a search for surface states (r²SCAN) gives ordered BeTe0.25S0.75 in No. 31 (remark: may differ on a face or cut of like energy) a calculated part of the energy gap E_g taken up by surface states of 0.33 eV, a calculated energy by which filled surface states extend into the bandgap of 0.19 eV and a calculated band gap narrowing due to unoccupied surface states of 0.15 eV. RPBE against the same mixture relaxed again gives intermetallic BaMgIr in No. 129 (compare: mixture) a RPBE formation energy with respect to the mixture of competing phases of 49 meV per atom. r2SCAN gives intermetallic Pd7Al in No. 225 a compression modulus of 186 GPa. HSE06 gives Ba6MnNb4O18 in R-3m a calculated E_g of 3.2 eV. HSE06 predicts that lithium calcium zirconium fluoride (Li2CaZrF8) in No. 2 has a V/N of 13 Å3/atom. r2SCAN predicts that the (010) surface plane of zinc tantalum niobium oxide (ZnTaNbO6) in No. 60 has a ΔE_ads of undissociated H2 at the r²SCAN level of -0.06 eV. r2SCAN predicts that Cs2TcO3F3 in No. 160 has a V/N of 21 Å3/atom. r2SCAN predicts that yttrium iridium sulfide (Y3IrS6) in No. 206 has a compression modulus of 81 GPa.